Simulation summary

formula & symmetry & functional & result \\
\hline
Hf$_{3}$ON & R3m & OFR2 & atomic volume 13.6 Å³/atom \\
MgSn$_{2}$S$_{2}$Se & Immm & LAK & electron effective mass m* 0.30 m_e \\